CsErSe2 [R-3m] by HSEsol (remark: without LO-TO splitting) → highest Γ-point phonon frequency 176 cm⁻¹
AlAsO3 [Pnma] by PBE0 (remark: without LO-TO splitting) → highest Γ-point phonon frequency 721 cm⁻¹
monoclinic La2Be2O5 [C2/c] by r2SCANh (remark: without LO-TO splitting) → highest Γ-point phonon frequency 843 cm⁻¹
cubic Mg6SiO8 [Fm-3m] by r²SCAN (remark: without LO-TO splitting) → highest Γ-point phonon frequency 664 cm⁻¹
rhombohedral BaAl2O(BO3)2 [R32] by HSE06 (remark: without LO-TO splitting) → highest Γ-point phonon frequency 1306 cm⁻¹
Cs2Te [Pnma] by HSEsol (remark: without LO-TO splitting) → highest Γ-point phonon frequency 89 cm⁻¹
Fe5(PO4)4 [P-1] by r2SCAN+U (remark: without LO-TO splitting) → highest Γ-point phonon frequency 1222 cm⁻¹
cubic Sc3Ga5O12 [Ia-3d] by r2SCANh (remark: without LO-TO splitting) → highest Γ-point phonon frequency 811 cm⁻¹